Simulation summary

1. free-standing ZrO2 slab (parent phase: tetragonal P42/nmc, orientation: (001), cation layers: 4), indices based on a 3.6 × 3.6 × 5.2 Å unit cell, F substituted for 2 O per 26 Å² on each face, 2 F per O removed: r2SCAN+rVV10 (remark: not checked against measurements; the film left that phase as it relaxed, and what it became depends on the search) excess energy per surface area (mean of both faces, relative to the crystal and free HF and H2O at 0 K) -1.322 J/m², energy relative to the bulk monoclinic (P21/c) phase and free HF and H2O at 0 K -472.1 meV per cation, energy change from the bare film (per O replaced by 2 F, taking up HF and giving off H2O, negative if favorable) -2.380 eV, magnitude of the difference between its faces' vacuum levels 0.00 eV